Crystal, Space group, Theory, Remark, Site magnetic moment (max.) [Bohr magnetons], Volume magnetization μ0M [T], Magnitude of the spin polarisation of the Fermi-level density of states [%], min(E_non-FM) − EFM [meV per magnetic atom]
cubic MnAl4, Im-3m, r²SCAN, -, 1.88, 0.00, 0.00, -146
monoclinic Mn2VTe5, C2/m, r2SCAN+rVV10, -, 3.89, 0.52, 83, 35
tetragonal Ta3V5Ru16ZnSi7, I-4m2, r²SCAN, -, 1.38, 0.00, 0.00, -10
Cu7V2O6, P-3, r2SCAN+U, the magnetic order is undecided, 0.85, 0.07, 18, 2.8